PBE+U run on Ni₄FeLi₃O₈ (#12) finished: largest atomic spin magnetic moment = 4.240 Bohr magnetons
PBE0 run on Hg₃S₂Te (#156) finished: calculated band gap E_g = 0.00 eV
PBE+U run on VFeO3 (R-3) finished: cell volume per atom = 10.6 Å³ per atom
GW (G₀W₀@PBEsol) run on GeSiO4 (Cmmm) finished: calculated direct band gap = 5.081 eV
r2SCAN+D3(BJ) run on ordered W₀.₅Mo₀.₅S₁.₇₅Se₀.₂₅ (#6) finished: lattice constant a = 5.516 angstrom, b = 3.185 angstrom, lattice parameter c = 12.46 angstrom, crystallographic density D_x = 6.543 g cm⁻³, nearest-neighbor distance averaged over all atoms = 2.410 angstrom, lattice angle β of the conventional cell = 90.03 °
RPBE run on AlFeLa₂O₆ (#123) finished: net spin moment = 0.25 μB/atom
DFT-PBE run on fluorite-type CoSi₂, -2.25% biaxial strain in the (110) plane, other dimensions held finished: average DOS within approximately ±0.2 eV of the Fermi level = 0.324 states/eV per atom, Fermi-surface average of v_F = 7.685 10⁵ m/s
DFT (r2SCAN) run on WTe₂, 2D sheet, -1.5% biaxial strain in its plane finished: work function = 4.53 eV
DFT (r2SCAN) run on SnZrPb₂O₆ (#8) finished: lattice constant a = 8.300 angstrom, b = 8.229 angstrom, lattice parameter c = 4.172 angstrom, crystallographic density D_x = 8.397 g cm⁻³, nearest-neighbor distance averaged over all atoms = 2.108 angstrom, lattice angle β of the conventional cell = 90.85 °
DFT-PBE run on Pd2Au (Cmcm), at 8 GPa finished: average DOS within approximately ±0.2 eV of the Fermi level = 1.185 states/eV per atom
DFT-PBEsol run on Ir₂RuSc₃P₃ (#38) finished: average DOS within approximately ±0.2 eV of the Fermi level = 0.509 states/eV per atom
DFT-PBEsol run on TiMnCl₆, 2D sheet, -2.4% biaxial strain in its plane finished: IP = 6.08 eV